Simulation summary

formula & space group & theory & theoretical E_g^dir [eV] \\
\hline
B1 Ga1 P2 & P-4m2, no. 115 & EV93 & 1.025 \\